Calculated properties

Within DFT-PBEsol, Au substituting for Pt in PtZn7 [Fm-3m] (1 in 4) is found to have an electronic DOS in a window of about ±0.4 eV centered on the Fermi energy of 0.276 states/eV per atom.
The (311) surface of Cu2O [Pn-3m] (6.4 Å film) was studied in hybrid DFT (HSE06), where its ionisation energy equals 5.43 eV. As measured, Cu2O (Pn-3m) has an ionisation energy of 5.15 eV (photoemission threshold).
Ge2C [I41/amd] was studied in hybrid DFT (HSE06), where its electronic DOS in a window of about ±0.2 eV centered on the Fermi energy equals 0.051 states/eV per atom.
Y3Pd2Zn [P4/mmm] was studied in DFT (r2SCAN), where its lattice constant a equals 3.544 Å and its lattice parameter c equals 10.39 Å.
Within hybrid DFT (HSE06), Ga2BN2As [Imm2] is found to have a B$_{0}$ of 169 GPa.
Within SOGGA11, Sr at the Zr position in lakargiite (CaZrO$_{3}$) (substituted fraction x = 1/8) is found to have a net spin magnetic moment per cell of 2 Bohr magnetons and a maximum spin magnetic moment on a single atom of 0.453 Bohr magnetons.
Within PET-OMAD-S (machine-learned potential), Si at the Ga position in tetragonal W$_{2}$Rh$_{9}$Ga [P4/mmm] (substituted fraction x = 1/4) is found to have a ΔE$_{sub}$ of -0.37 eV.
Zr2Ti4MoN7 [C2/m] was studied in hybrid DFT (HSE06) (remark: doubtful: it includes the strain energy of another functional's geometry), where its formation enthalpy equals -1.56 eV atom⁻¹.
Within DFT (r2SCAN), Cl substituting for P in LaRhP [I41md] (1 in 10) is found to have a ΔE$_{sub}$ of 0.63 eV.
Within MS-B86bl, hexagonal Y$_{3}$CuAl$_{3}$Si$_{2}$ [P$\bar{6}$2m] is found to have an electronic DOS in a window of about ±0.2 eV centered on the Fermi energy of 0.429 states/eV per atom.
A neutral O interstitial in NbWV2S8 [P3m1] (36-atom cell) was studied in HSE06+D3(BJ), where its electronic DOS in a window of about ±0.4 eV centered on the Fermi energy equals 0.099 states/eV per atom, its spin polarization near E$_{F}$ equals -32.56 %, its net spin magnetic moment per cell equals 8.785 Bohr magnetons and its maximum spin magnetic moment on a single atom equals 1.160 Bohr magnetons.
Within hybrid DFT (HSE06), the (100) face of orthorhombic Fe$_{2}$Pt$_{3}$ [Fdd2] (thickness t = 4.6 Å) is found to have a theoretical electronic band gap of 0.00 eV.
A neutral Pd vacancy (site 4 of 5) in tetragonal TiPd$_{14}$Sn [P4/mmm] (32-atom supercell, referenced to the pure elements) was studied in hybrid DFT (HSE06) (remark: doubtful: it includes the strain energy of another functional's geometry), where its formation energy E$_{f}$ equals 1.05 eV.
A nanosheet of monoclinic MoReSe$_{4}$ [Cm] (N = 2 layers) was studied in r2SCAN+D3(BJ) (remark: doubtful: the average over energy may be far from the value at the Fermi level itself, and can even change the other way), where its electronic DOS in a window of about ±0.2 eV centered on the Fermi energy equals 0.473 states/eV per atom.
orthorhombic Cd$_{2}$HgS$_{3}$ [Imm2] was studied in Stillinger-Weber (force field), where its V/N equals 24.9 Å^3/atom.
Mg substituting for Sn in A15 Nb3Sn [Pm-3n] (1 in 8) was studied in vdW-DF3-opt2, where its electronic DOS in a window of about ±0.4 eV centered on the Fermi energy equals 1.178 states/eV per atom.
NiTeS [P3m1] was studied in DFT (LDA), where its V/N equals 17.6 Å^3/atom.
Within DFT-PBEsol, Ta at the Ti position in cubic TiCr$_{2}$ [Fd$\bar{3}$m] (substituted fraction x = 1/8) is found to have a ΔE$_{sub}$ of -0.19 eV.
Within HISS, the (001) surface of AuBiO2 [P21/m] (11.8 Å film) is found to have an ionisation energy of 5.56 eV.
A neutral vacancy on the chlorine sublattice in Cs2PtCl2Br2 [Pmm2, orthorhombic] (28-atom cell) was studied in HSEsol, where its theoretical largest gap near E$_{F}$ equals 2.142 eV, its theoretical HOMO-LUMO energy gap ΔE$_{HL}$ equals 2.142 eV, its net spin magnetic moment per cell equals 1 Bohr magnetons and its maximum spin magnetic moment on a single atom equals 0.543 Bohr magnetons.
The (110) face of orthorhombic ordered PbSe$_{0.5}$Te$_{0.5}$ [Pmn2$_{1}$] (thickness t = 12.6 Å) was studied in DFT (r2SCAN), where its ionisation energy equals 4.74 eV.
Pb at the As position in triclinic Ti$_{2}$NiAs [P$\bar{1}$] (substituted fraction x = 1/8) was studied in DFT (LDA), where its electronic DOS in a window of about ±0.4 eV centered on the Fermi energy equals 0.927 states/eV per atom.
Within hybrid DFT (HSE06), Li at the Cu position in hexagonal Hf$_{4}$CuGaC$_{2}$ [P$\bar{6}$m2] (substituted fraction x = 1/4) is found to have an electronic DOS in a window of about ±0.4 eV centered on the Fermi energy of 0.404 states/eV per atom.
Within vdW-DF2, the (110) face of tetragonal Ta$_{5}$Mo$_{4}$Ni [P4/mmm] (thickness t = 9.0 Å) is found to have an electronic DOS in a window of about ±0.2 eV centered on the Fermi energy of 0.845 states/eV per atom.
Within MACE-MPA-0+D3(BJ) (machine-learned potential), Na10AsPO8Te2 [P-4m2] is found to have a V/N of 19.0 Å^3/atom.
Within r2SCAN+SOC, Li at the Ta position in Ta$_{2}$GaC MAX phase (substituted fraction x = 1/16) (remark: doubtful: it includes the strain energy of another functional's geometry) is found to have a ΔE$_{sub}$ of 1.01 eV.
Sb at the Ca position in orthorhombic Ca$_{2}$Al$_{2}$O$_{5}$ [Ima2] (substituted fraction x = 1/8) was studied in hybrid DFT (HSE06), where its theoretical largest gap near E$_{F}$ equals 2.375 eV, its theoretical HOMO-LUMO energy gap ΔE$_{HL}$ equals 1.796 eV and its net spin magnetic moment per cell equals 1 Bohr magnetons.
rhombohedral La$_{8}$AsTe$_{4}$S$_{3}$ [R$\bar{3}$m] was studied in HISS, where its electronic DOS in a window of about ±0.4 eV centered on the Fermi energy equals 0.336 states/eV per atom.
monoclinic Pd$_{5}$PtB$_{4}$ [C2] was studied in DFT-PBEsol, where its B$_{0}$ equals 200 GPa.
monoclinic BaCaAuO$_{2}$Cl [P2/m] was studied in hybrid DFT (HSE06), where its mean bond length at the Ba site for 3-fold coordination equals 2.557 Å and its mean bond length at the Ca site for 3-fold coordination equals 2.271 Å.
The (100) face of orthorhombic NbWB [Cmcm] (thickness t = 4.9 Å) was studied in hybrid DFT (HSE06), where its electronic DOS in a window of about ±0.2 eV centered on the Fermi energy equals 0.591 states/eV per atom.
Within r2SCAN+SOC, the (110) face of tetragonal Mg$_{3}$Sc$_{4}$Hf [P4/mmm] (thickness t = 11.4 Å) is found to have an electronic DOS in a window of about ±0.2 eV centered on the Fermi energy of 1.216 states/eV per atom.